Calculated properties

AM05 run on B2 NiMn in Pm-3m (remark: without LO-TO splitting) finished: top optical phonon = 260 cm-1
PBEsol run on ordered GaAs0.5Sb0.5 in P-4m2, tetragonal, +2.25% biaxial strain in the (001) plane finished: energy relative to the unstrained cell = 6.815 meV/atom, mean in-plane stress, positive in tension = 1.902 GPa
PET-MAD-S 1.6 (machine-learned potential) run on HfPd2Mg in P63/mmc finished: volume = 17.5 Å³/atom
r2SCAN+SOC run on WRuCu2 in Amm2, orthorhombic finished: energy of formation = 0.24 eV/atom